First-principles data

Compound & Space group & System & Functional & Remark & Result & experimental value \\
\hline
ordered GeAs$_{0.5}$P$_{0.5}$ & - & Si replacing As ($\mathrm{Si_{As}}$) (site 3 of 3) in a sheet, 11.1% Si-doped & PBE & - & thickness excluding van der Waals radii 5.040 Å; mean dopant–neighbour distance over the 3 closest atoms 2.399 Å; change in the in-plane area per atom 0.583 % & - \\
monoclinic Cu$_2$Na$_2$TeO$_6$ & C2/m & neutral Na-site vacancy ($\mathrm{V_{Na}}$), 33-atom simulation cell & r²SCAN & - & total magnetization of the cell 1 μ_B; highest spin moment of any atom 0.676 μ_B & - \\
tetragonal Al$_2$CuCo & P4/mmm & - & vdW-DF-cx & - & mean density of states in a window of roughly ±0.4 eV centred on E$_F$ 0.470 states/eV per atom; highest spin moment of any atom 0.000 μ_B & - \\
rh-In$_2$O$_3$(0001) surface & - & film thickness 7.3 Å & HSE06 & - & computed energy gap 3.1 eV & bulk In2O3 (corundum (α), R-3c): optical gap = 3.7 eV \\
monoclinic Al$_5$Co$_2$(001) surface & C2/m & film thickness 11.9 Å & LDA & - & surface energy per unit area 1.4 J m-2 & - \\
trigonal C$_2$Si & P3m1 & neutral C-site vacancy ($\mathrm{V_{C}}$) (site 1 of 4), 24-atom supercell under -1.2% (0001) biaxial strain ({111} of the parent cubic lattice) & HSE06 & - & computed max. energy gap near E$_F$ 0.642 eV; computed electronic gap between occupied and empty levels 0.637 eV & - \\
AgCuAl & Imm2 & (100) surface, 4.5 Å film & LDA & doubtful & mean density of states in a window of roughly ±0.2 eV centred on E$_F$ 0.386 states/eV per atom & - \\
trigonal HfAl$_2$PbO$_6$ & P-3m1 & - & CHGNet 0.3.0 (machine-learned potential) & - & volume 12 Å3/atom & - \\
rhombohedral ordered Na$_{0.5}$K$_{0.5}$Cl(11-20) surface & R-3m & film thickness 6.4 Å & PBE & - & conduction band minimum below the vacuum level 1.7 eV & - \\
monoclinic ordered InSb$_{0.5}$As$_{0.5}$(010) surface & Cm & film thickness 20.1 Å & r²SCAN & doubtful: it includes the strain energy of another functional's geometry & surface energy per unit area 0.5 J m-2 & - \\
TiGeSi & F222 & (110) surface, 8.5 Å film & PBE & - & E$_{vac}$ − E$_F$ 4.0 eV & - \\
SiC & Imm2 & neutral C vacancy (site 3 of 3), 30-atom cell & PBE & - & mean density of states in a window of roughly ±0.4 eV centred on E$_F$ 0.130 states/eV per atom & - \\
monoclinic ordered CdAl$_{1.5}$Ga$_{0.5}$S$_4$ & C2 & - & r²SCAN & - & ΔE$_f$ -1.1 eV atom⁻¹ & - \\
MgSiP2 & Pna21 & (010) surface, 8.1 Å film & LDA & - & conduction band minimum below the vacuum level 4.0 eV & - \\
orthorhombic ordered In$_{0.5}$Ga$_{0.5}$As$_{0.5}$P$_{0.5}$ & Pmc2$_1$ & - & PBE & - & average distance between As and its 4 nearest neighbours 2.585 Å & - \\
hexagonal MoNbS$_4$ & P-6m2 & +3% biaxial strain in the (0001) plane & r²SCAN & - & mean density of states in a window of roughly ±0.4 eV centred on E$_F$ 0.366 states/eV per atom & - \\
orthorhombic AlPdTiAs & Pmn2$_1$ & - & PBEsol & doubtful: it includes the strain energy of another functional's geometry & ΔE$_f$ -0.5 eV atom⁻¹ & - \\
trigonal ordered Sn$_{0.125}$Si$_{0.875}$ & P3m1 & neutral Sn-site vacancy ($\mathrm{V_{Sn}}$), 32-atom supercell, Sn-rich conditions & PBEsol & - & ΔE$_f$ 1.8 eV & - \\
orthorhombic ordered Zr$_{0.25}$Hf$_{0.75}$O$_2$(010) surface & Cmmm & film thickness 10.4 Å & HSE06@PBE & - & computed energy gap 4.6 eV & - \\
NaLiPNbS6 & R3 & - & PBEsol & doubtful: it includes the strain energy of another functional's geometry & ΔE$_f$ -0.6 eV atom⁻¹ & - \\
C54 TiSi$_2$(001) surface & - & film thickness 8.6 Å & PBE & - & E$_{vac}$ − E$_F$ 3.7 eV & TiSi2 (Fddd): work function = 3.95 eV \\
C40 VSi2 & P6222 & (0001) surface, 10.6 Å film & PBEsol & - & net spin moment 0.2 μB per atom & - \\
tetragonal ordered W$_{0.5}$Mo$_{0.5}$O$_3$ & P4cc & Nb replacing W ($\mathrm{Nb_{W}}$), 1/4 substitution & PBEsol & doubtful: the run may have ended in a false, metastable or unconverged electronic or spin state & total magnetization of the cell 0.002 μ_B; highest spin moment of any atom 0.000 μ_B & - \\
2H-WSe$_2$ & - & - & HSEsol & - & computed max. energy gap near E$_F$ 1.382 eV; computed electronic gap between occupied and empty levels 1.382 eV & band gap = 1.2 eV (indirect) \\